Calculated properties

HSE06 hybrid DFT predicts that the (001) cubic CuZr4Se4S4 surface (space group F-43m, No. 216) (film 15.6 angstroms in thickness) has an electron work function of 4.52 eV.
MACE-MPA-0 (machine-learned potential) gives orthorhombic Al13Co4 (space group Pnnm, No. 58) a bulk modulus of 131 GPa.
r2SCAN meta-GGA gives a neutral N vacancy in pyrite-type PdN2 (space group Pa-3, No. 205) (48-atom supercell, Pd-rich conditions) (remark: doubtful) an E_f of 2.99 eV.
GGA-PBEsol predicts that a K-on-Sc substitution in wolframite-type NbScO4 (1 in every 8 substituted) has a total magnetic moment per cell of 2 Bohr magnetons and a maximum site-projected spin moment of 0.433 Bohr magnetons.
SCAN+rVV10 predicts that a neutral O vacancy (site 2 of 4) in tetragonal ordered Ta0.5Nb0.5O2 (space group I41, No. 80) (24-atom supercell, elemental reference states) (remark: doubtful: it includes the strain energy of another functional's geometry) has an E_f of 6.07 eV.
PET-OMat-S (machine-learned potential) predicts that orthorhombic Ga2RuFeIn2 (space group Amm2, No. 38) has a cell volume per atom of 17.1 Å³/atom.
GGA-PBEsol gives the (100) surface of In3AsSSe2 (space group Pmn21) (8.2 Å film) an ionisation energy of 5.57 eV.
rVV10 predicts that monoclinic PtHfS3Se (space group Pm, No. 6) (remark: doubtful) has a conduction-band effective mass of 0.45 m₀.